Simulation summary

Formula, Symmetry, System, Method, Remark, Result
gas-phase TaF3(NH2) fragmentation yielding TaF3 and NH2, -, -, B2GP-PLYP-D3(BJ)//ωB97X-D3(BJ), not checked against measurements, bond dissociation energy (BDE) at 0 K 3.71 eV
"amorphous multicomponent oxide with In, Ga and Zn cations in a mole ratio of 4:2:3", -, "O atom (bonded to 2 In, 1 Ga and 1 Zn; 2.47 Å from the defect) at an O vacancy (charge 0; the missing O was bonded to 2 In and 2 Zn; nearest metals In at 2.1 Å, Zn at 2.1 Å, Zn at 2.6 Å, In at 3.2 Å and In at 3.5 Å)", LAK on r2SCAN geometries, such values missed their lab check; a learned potential made the glass; it may ionize in a larger cell; includes a lasting rearrangement of the glass, C_Q(¹⁷O) 2.22 MHz
β-Si3N4, -, "nitrogen-site hydrogen, 2c position of the N sublattice (on the triad axis), uncharged defect, H displaced from the site on relaxation", PBEsol, "its small supercell probably lowers the symmetry; rough, as an atom is too loosely held to be harmonic", smallest eigenvalue of the on-site force-constant matrix of H 1.4 eV/Å²; H self-force constant in the principal direction of intermediate stiffness 2.6 eV/Å²; on-site force constant of H along the stiffest direction 21.7 eV/Å²
CF2 adsorbed on an α-cristobalite SiO2(101) slab carrying 4.9 Si-CH3 per nm², -, "coverage 0.61 per nm², reacted: CHF2 (with H from the surface, on C)", ωB97M-V//r2SCAN+rVV10, not checked against measurements; other products may be lower, adsorption energy of the reacted state relative to the gas-phase molecule (negative if exothermic) -2.63 eV
freestanding Al2O3 thin film with (001) surfaces and 6 cation layers derived from the bulk θ structure (C2/m), -, "2 H2O adsorbed per side per 34 Å², (2×1) surface unit cell, indices of the 11.8 × 2.9 × 5.6 Å bulk cell", r2SCAN+rVV10, not checked against measurements, "relative energy (bulk R-3c corundum plus free H2O at 0 K taken as zero) 47.2 meV per cation; energy of the crystal that it was cut from relative to the bulk α (corundum, R-3c) phase 76.9 meV per cation"
CrB-type ZrAl, Cmcm, "DFT-r2SCAN optimised structure, a_0 < c_0 < b_0", r2SCAN with spin–orbit coupling + Boltzmann transport with a constant mean free path, the same calculation in r2SCAN missed its lab check; so anisotropic that a polycrystal's value can lie far from the mean, apparent charge-carrier density from the modulus of the mean Hall constant at 295 K 1.26 ×10²² cm⁻³; Hall-effect mobility at 295 K per nm of carrier mean free path 3.78 cm²/Vs
gaseous NiCl2(C2H4)⁺, -, "doublet, rearranged, cation of: dichloro(ethylene)nickel", ωB97X-D3(BJ), -, Hirshfeld charge on Ni 0.42 e; least positive Hirshfeld charge at a single Cl center -0.04 e; highest q_Hirshfeld among the Cl atoms 0.21 e; Hirshfeld ρ_s(Ni) 1.10; lowest Hirshfeld atomic spin density among the Cl atoms 0.00; maximum Hirshfeld spin population on a single Cl atom 0.14
ordered Hf0.5Zr0.5O2, Pc, "interstitial hydrogen, polar orthorhombic phase, Hf and Zr in alternate (001) planes, charge +1, atom: Hf with 7 O at 2.08 to 2.19 Å and 1 H at 2.46 Å, 2.5 Å from the defect", HSE06 ΔSCF on r2SCAN geometries, "such values missed their lab check, which had only other elements; the frozen core may make Hf's shifts 10 to 20% too large", ΔE_B(Hf 4f) relative to the perfect crystal 0.26 eV
random wurtzite Al0.833In0.167N alloy, -, -, r2SCAN, -, mean Bader charge of Al 2.50 e; mean Bader charge of In 1.56 e; mean Bader charge of N -2.34 e
otherwise hydrogen-covered (000-1) face of 4H-SiC with bilayer steps, -, "reaction GeH4(g) → GeH3* + H* (dissociative adsorption; GeH3 goes to the C atom and H to the Si atom) at an atom of a step's edge and a top atom bonded to it (bare Si and bare C), cell cross-section 2.62 nm² parallel to the surface", transition-state theory on r2SCAN+rVV10, this method missed its lab check on barriers, "decadic logarithm of the rate per available site in 1/s, from the gas phase over the barrier, at 1 Torr and 1100 °C 2.5; decadic logarithm of the rate per available site in 1/s, from the gas phase over the barrier, at 1 Torr and 1350 °C 2.6; decadic logarithm of the rate per available site in 1/s, from the gas phase over the barrier, at 1 Torr and 1600 °C 2.7"
gaseous SiMe2F(NHSiMe3), -, name: fluorodimethyl(trimethylsilylamino)silane, binary-encounter-Bethe (BEB) theory on Hartree-Fock orbitals with an ωB97M-V threshold, not checked against measurements, electron-impact TICS at 10 eV 0.0890 Å²; electron-impact TICS at 12 eV 0.413 Å²; electron-impact TICS at 15 eV 1.85 Å²; electron-impact TICS at 20 eV 6.91 Å²; electron-impact TICS at 30 eV 14.6 Å²; electron-impact TICS at 50 eV 21.2 Å²
"OH/H-terminated Si(100)-(2×1) (one of each per dimer, all OH on the same side of the dimer row)", -, "C atom (in C2HF3O2; bonded to 3 F and C) of reacted CF3COOH (inserted into a surface Si-Si bond), surface coverage 0.85 nm⁻²", r2SCAN ΔSCF on r2SCAN+rVV10 geometries, "other products may be lower; less sure, as electrons probably drifted into a level that the hole pulls down", "E_B(C 1s) (adsorbate-free surface E_vac = 0, calibrated to one experimental line) 296.62 eV"
"ionizing electron–GeH3(NH2) collision in the gas phase that yields the GeH3 cation, a neutral NH2 fragment and 2 free electrons", -, -, PBE0-D3(BJ)//ωB97X-D3(BJ), not checked against measurements, thermochemical threshold E_th(0 K) 11.44 eV
bare TiSi2(001) in the C54 phase, -, "reaction Ru(tmm)(CO)3 → Ru(tmm)(CO)2* + CO* (Ru(tmm)(CO)3 = tricarbonyl(trimethylenemethane)ruthenium) at a full inhibitor layer of butylphosphonic acid (bound by BuPO3H2 → PC4H10O3* + H*; 3.8 per nm²), less one molecule per cell,, lateral cell area 1.57 nm², under 10 Pa of gas", transition-state theory on r2SCAN+rVV10, "not checked against measurements; a surface atom is drawn up, over an unknown barrier; from a constrained structure, not a true saddle; the slab has a lower form; with estimated vibrations", log10 of the pre-exponential factor for the reaction from the adsorbed state in s⁻¹ at 250 °C 11.4; log10 of the rate constant from the adsorbed state in s⁻¹ at 250 °C -4.5
rhombohedral YOF, R-3m, Si on F's site, r2SCAN, this charge state isn't settled, "shortest Si–Y separation, defect charge -4 2.49 Å; off-centre displacement of the Si atom at charge -4 0.85 Å"
In0.25Ga0.75N(10-10) surface without adsorbates, -, "reaction NH3(g) → NH2* + H* (dissociative adsorption; NH2 goes to the Ga atom and H to the N atom) at two bonded surface atoms (bare Ga and bare N), cell cross-section 1.39 nm² parallel to the surface", ωB97M-V//r2SCAN+rVV10, not checked against measurements; one random arrangement of the alloy, ΔE_ads before reaction (negative if bound) -1.58 eV; product energy referenced to the separated reactants -2.06 eV
Sb solute atom at the [001] symmetric tilt Σ5 (210) grain boundary in face-centred cubic Cu, -, 1 solute atom per 0.86 nm², RPBE, only its sign in r2SCAN was checked against measurements, "solute-induced change in the work of separation per solute atom in the Rice-Wang model, lowest-energy site on either fracture surface (negative = embrittling) -1.14 eV"
"InGaZnO4 (amorphous, low density, 5.53 g/cm³)", -, "Zn atom (bonded to 4 O at 1.93 to 2.04 Å), defect-free, melt-quenched sample 8", HSE06 on r2SCAN geometries, such values missed their lab check; a learned potential made the glass, ⁶⁷Zn quadrupolar coupling constant C_Q 18.3 MHz
the aqueous cleavage of the B-F bond of [BF3-F]⁻ by acid hydrolysis with H3O⁺, -, "3 further explicit waters, etchant at 1 mol/L, direct path with no adduct", r2SCAN-D4/SMD//B3LYP-D4, this method missed its lab check, "Gibbs free energy of the reactant complex relative to the separated reactants at 25 °C 18.3 kJ mol⁻¹; G_rel of the TS (B–O formation + B–F scission + 2 H transfers, 25 °C, zero at isolated reactants) 115.4 kJ mol⁻¹; G_rel of the product complex (25 °C, reference: infinitely separated reactants) 42.3 kJ mol⁻¹"
surface reaction CHC* → C2* + H* on the Si-terminated IrSi(011) surface (axes b < a < c), -, -, harmonic transition-state theory on rev-vdW-DF2, this method missed its lab check on barriers, "log10 of the forward rate constant in s⁻¹ at 200 °C -5.3; log10 of the forward rate constant in s⁻¹ at 300 °C -2.0; log10 of the forward rate constant in s⁻¹ at 400 °C 0.4; log10(k_rev/s⁻¹) at 300 °C, per site at unit coverages 3.5"
"HCl adsorbed on Ru(0001), with a quarter layer of O in hcp hollows (2×2)", -, "coverage 0.99 per nm², reacted: split into Cl (on Ru) and H (on Ru), 1 Cl-H bond opened", vdW-DF2, not checked against measurements; other products may be lower, adsorption energy of the reacted state relative to the gas-phase molecule (negative if exothermic) -0.95 eV
one oxygen atom incorporated on the silicon sublattice of ScSi at 2.1 Å below the scandium-terminated (010) face, -, "axes c < a < b, O relaxes off the site", rev-vdW-DF2, -, vertical position of O above the clean surface's outermost atoms -2.91 Å; shift of O from its lattice site 0.85 Å; shortest d(O–Sc) 1.99 Å; partial charge on O from Bader analysis -1.39 e; largest shift in a host atom's position 0.35 Å
P at the Rh(111)/TaN(0001) coincidence interface with Ta-terminated WC-type TaN, -, "substitutional at the Rh site under greatest compression, 1.00 nm² per solute, 16:13 supercell matching, rotation 13.9°, in-plane strain in TaN of 1.5% and 1.5%", r2SCAN, "not checked against measurements; an idealized interface, with no sites tried inside the TaN", segregation energy relative to a substitutional site in bulk Rh (negative = favorable segregation) -0.22 eV
Cu(hfac)2 adsorbed on Al-terminated θ-CuAl2(001), -, hfac: hexafluoroacetylacetonate, detailed balance with unit sticking on r2SCAN+rVV10//rev-vdW-DF2, the same calculation in rev-vdW-DF2 missed its lab check on binding energies, common logarithm of the desorption rate coefficient k_des in s⁻¹ at 200 °C -49.5; common logarithm of the desorption rate coefficient k_des in s⁻¹ at 300 °C -37.4; common logarithm of the desorption rate coefficient k_des in s⁻¹ at 400 °C -28.9
"loss of one H atom from adsorbed CH2CHCH2 to the Rh(211) surface, leaving CH2CHCH* and H*", -, -, RPBE//rev-vdW-DF2, -, activation energy from the adsorbed reactant 0.85 eV
"amorphous multicomponent oxide with In, Ga and Zn cations in a mole ratio of 2:1:1", -, "In atom (neighbours O at 2.13, 2.15, 2.21, 2.23, 2.27 and 2.37 Å; nearest metal Zn at 3.08 Å; 4.11 Å from the defect) at an O vacancy (charge +1; the missing O was bonded to 1 In, 1 Ga and 1 Zn; nearest metals Ga at 1.7 Å, In at 1.9 Å, Zn at 2.0 Å, Ga at 3.2 Å and Zn at 3.5 Å)", LAK on r2SCAN geometries, not checked against measurements; a learned potential made the glass; the isotropic part lacks core polarization; this form is never the stable one in HSE06, isotropic ¹¹⁵In HFCC 40.2 MHz; principal ¹¹⁵In hyperfine coupling constant of least magnitude 39.2 MHz; second-strongest principal hyperfine coupling to the indium-115 nucleus 39.6 MHz; ¹¹⁵In A-tensor principal value (largest by absolute value) 41.7 MHz
V_Si near the SiO2/Si(110) interface, -, "site with 4 bonded Si neighbours, 8.6 Å into Si from interface 1", HSE06, one site in one model; this method missed its lab check, "trap energy E_T − E_V for the 0/-1 transition, with respect to the a-SiO2 valence band 4.31 eV; trap depth below the conduction band of amorphous SiO2, 0/-1 transition 3.16 eV; -1/-2 trap level above the silicon valence band edge 0.91 eV; separation of the Si conduction-band bottom from the -1/-2 charge-state transition level, E_CBM − ε 0.21 eV; trap energy E_T − E_V for the -1/-2 transition, with respect to the a-SiO2 valence band 4.47 eV; trap depth below the conduction band of amorphous SiO2, -1/-2 transition 3.00 eV"
formation of AlH2* and Me-amd* from AlH2(Me-amd)* on the NiAl(110) surface terminated by aluminum and nickel, -, "Me-amd: N,N'-dimethylacetamidinate", optB88-vdW//rev-vdW-DF2, this method puts whole depositions too far uphill, ΔE_rxn (species adsorbed separately) 0.51 eV
amorphous In-Zn oxide (In:Zn = 1:5), -, "In atom (bonded to 5 O; 3.43 Å from the defect) at an O vacancy (charge +2; the missing O was bonded to 4 Zn; nearest metals Zn at 1.9 Å, Zn at 2.0 Å, Zn at 2.1 Å, Zn at 2.5 Å and Zn at 2.9 Å)", HSE06 on r2SCAN geometries, "such values missed their lab check, which had only other elements; a learned potential made the glass", ¹¹⁵In quadrupolar coupling constant C_Q 204 MHz
TiAl, P4/mmm, "F trapped at a vacancy of Ti, F next to 4 Ti, one Al atom moved from its own site to a site of Ti, including the vacancy's formation, F taken from HF with release of H2, removed Ti referred to the pure element", PBEsol on rescaled r2SCAN geometries, "not checked against measurements; run without spin, though r2SCAN would give the crystal moments", energy of solution ΔE_sol (ZPE not included) 1.73 eV; ZPE-corrected solution energy (ZPE from r2SCAN) 1.67 eV
Al(CH2CHCH2)(C2H5)2/IrAl(110) with mixed Al/Ir termination, -, -, rev-vdW-DF2, -, change in zero-point energy upon adsorption 0.04 eV; net Bader charge of the adsorbate 0.21 e; adsorption-induced work function change at a coverage of one adsorbate per 1.02 nm² -0.80 eV; highest harmonic vibrational frequency of the adsorbate 3062 cm^-1
the reaction SiI3N(C(CH3)(NCH(CH3)2))(CH(CH3)2)* → iPr-amd* + SiI3* on Si-terminated CoSi2(111), -, "iPr-amd: N,N'-diisopropylacetamidinate", harmonic transition-state theory on rev-vdW-DF2, this method missed its lab check on barriers, "log10(k_rev/s⁻¹) at 300 °C, per site at unit coverages -21.2; base-10 logarithm of the reactive sticking coefficient at 300 °C -20.9"